Computed values

| formula | space group | case | method | remark | result |
|---|---|---|---|---|---|
| LiPN₂ | I-42d | -1.5% equibiaxial strain in (001), other strain components zero | DFT-r2SCAN | - | CBM effective mass 0.43 m₀ |
| Sc₂GeSiO₇ | Cm | (001) in-plane biaxial strain of -0.8% | DFT-PBE | doubtful: it includes the strain energy of another functional's geometry | energy relative to the unstrained structure 4.073 meV/atom |